A neutral H interstitial in La6Ir2PtNi in R3 (30-atom cell) was studied in DFT-HSE06, where its D(E) averaged from about 0.4 eV below to about 0.4 eV above EF equals 0.592 states/eV per atom.
Within DFT-HSE06, a Pd_Al^× center in hexagonal Zr3PdNiCuAl3 in P-6 (27-site supercell) is found to have a D(E) averaged from about 0.4 eV below to about 0.4 eV above EF of 0.538 states/eV per atom.
Within rMS-RPBEl, a Ge_Si center (site 2 of 3) in tetragonal Y2RuIr3Si4 in P-4m2 (1/16 substitution) is found to have a D(E) averaged from about 0.4 eV below to about 0.4 eV above EF of 0.484 states/eV per atom.
Within v2-sregTM, a Pb_Al center in hexagonal MgV4AlC2 in P-6m2 (1/4 substitution) is found to have a D(E) averaged from about 0.4 eV below to about 0.4 eV above EF of 0.655 states/eV per atom.
Within DFT-PBEsol, a V_Pd^× center in tetragonal Sr2PdAg3Sb4 in P-4m2 (40-site supercell) is found to have a D(E) averaged from about 0.4 eV below to about 0.4 eV above EF of 0.379 states/eV per atom.
Hf2Ge in I4/mcm was studied in DFT-PBEsol (remark: doubtful), where its D(E) averaged from about 0.4 eV below to about 0.4 eV above EF equals 0.422 states/eV per atom.
Within TM, NbW4S5Se5 in Cm is found to have a D(E) averaged from about 0.4 eV below to about 0.4 eV above EF of 0.253 states/eV per atom.
A Co_Au center in tetragonal CaPdAuAg in I-4m2 (1/8 substitution) was studied in DFT-PBEsol, where its D(E) averaged from about 0.4 eV below to about 0.4 eV above EF equals 0.366 states/eV per atom, its DOS spin polarization near EF equals -26.07 %, its cell spin magnetic moment equals 1.414 μ_B and its maximum atom-resolved spin moment equals 1.592 μ_B.
BaIrCu in C2/m was studied in r2SCAN+SOC, where its D(E) averaged from about 0.4 eV below to about 0.4 eV above EF equals 0.459 states/eV per atom.
Within rMS-RPBEl, cubic Pa3As4 in I-43d is found to have a D(E) averaged from about 0.4 eV below to about 0.4 eV above EF of 1.557 states/eV per atom.
rhombohedral SnGe in R3m was studied in rSCAN, where its D(E) averaged from about 0.4 eV below to about 0.4 eV above EF equals 0.047 states/eV per atom.
Within DFT-PBEsol, a N_C^× center in rhombohedral Ti4CrCN4 in R-3m (40-site supercell) is found to have a D(E) averaged from about 0.4 eV below to about 0.4 eV above EF of 0.404 states/eV per atom, a DOS spin polarization near EF of 1.00 %, a cell spin magnetic moment of 7.443 μ_B and a maximum atom-resolved spin moment of 1.871 μ_B.